the Rh(CH2CHCHCH2)* + O* → Rh(CH2CHCHCH)* + OH* step on the (100) surface of Rh was studied in harmonic transition-state theory on RPBE//rev-vdW-DF2, where its log10 of the forward rate constant in s⁻¹ (200 °C, per site at unit coverages) equals 0.3, its log10 of the forward rate constant in s⁻¹ (300 °C, per site at unit coverages) equals 2.4, its log10 of the forward rate constant in s⁻¹ (400 °C, per site at unit coverages) equals 3.9 and its log10 of the backward rate constant in s⁻¹ (300 °C, per site at unit coverages) equals 2.0.
Within harmonic transition-state theory on optB88-vdW//rev-vdW-DF2, the reaction Ir(cyclo[CCHCHCHCH])(C2H4)2* → Ir(C2H4)2* + cyclo[CCHCHCHCH]* on Ir(111) (remark: the same calculation in rev-vdW-DF2 missed its lab check on barriers; an adsorbate's ring lies on the surface, and has nearly left its metal; the saddle has no imaginary mode on a rigid slab; the saddle is mainly another motion than the bond's breaking) is found to have a log10 of the forward rate constant in s⁻¹ (200 °C) of 6.3, a log10 of the forward rate constant in s⁻¹ (300 °C) of 7.6 and a log10 of the forward rate constant in s⁻¹ (400 °C) of 8.5.
Within harmonic transition-state theory on rev-vdW-DF2, the reaction Al(C2H5)* → Al* + C2H5* on Al-terminated D023-ZrAl3(110) (remark: this method missed its lab check on barriers) is found to have a log10 of the forward rate constant in s⁻¹ (200 °C) of 4.6, a log10 of the forward rate constant in s⁻¹ (300 °C) of 6.0, a log10 of the forward rate constant in s⁻¹ (400 °C) of 7.0 and a log10 of the backward rate constant in s⁻¹ (300 °C, per site at unit coverages) of 6.7.
the reaction NiCl2* → NiCl* + Cl* on Al/Ni-terminated NiAl(110) precovered with 12.8 H per nm² (0.94 nm² cell) was studied in harmonic transition-state theory on rev-vdW-DF2 (remark: this method missed its lab check on clean surfaces' barriers; the layer rearranges into a higher form than its reference, and a lower one may exist; the barrier may be too high, as the path starts above the reactants' lowest state; the saddle has no imaginary mode on a rigid slab), where its log10 of the forward rate constant in s⁻¹ (200 °C) equals 8.1, its log10 of the forward rate constant in s⁻¹ (300 °C) equals 8.9 and its log10 of the forward rate constant in s⁻¹ (400 °C) equals 9.5.